| formula | space group | theory | E_form [eV/atom] |
|---|---|---|---|
| NiAg₂F₄ | Pbam | HSE06 | -1.69 |
| ZrErSbO₅ | P-1 | r2SCAN | -3.10 |
| Nb10V14GaSn7H2 | Cmmm | PBEsol | -0.14 |
| MnScN2 | P-3m1 | r2SCAN | -1.07 |
| HfPbF₆ | Cmme | r2SCAN | -3.54 |
| OsTi₂LaK₂O₉ | P-3m1 | r²SCAN+U | -2.74 |
| TaZrN₃ | Pnma | r2SCAN | -1.45 |
| Be₃₂V₂Ta₇Mg₂C₂₆ | P4/mmm | r2SCAN | -0.34 |